A Hf atom (bonded to 5 O at 1.98 to 2.26 Å and 1 Hf at 3.23 Å; 1.8 Å from the defect's centre; 1.6 Å into the monoclinic HfO2 from the interface) at an O vacancy (charge 0; 0.8 Å into the monoclinic HfO2 from the interface) in a stack of monoclinic HfO2(001) on amorphous SiO2 was studied in PBEsol ΔSCF on HSE06 geometries (remark: atoms' shifts narrowly missed their lab check; one small model of the interface; the frozen core made Hf's shifts 21% too large in test molecules), where its Hf 4f binding energy shift with respect to the same atom without the defect equals 0.01 eV, its Hf 4f chemical shift due to initial-state effects, relative to the same atom in the defect-free system equals 0.32 eV and its core-hole screening contribution to the Hf 4f shift with respect to the same atom in the absence of the defect equals -0.31 eV.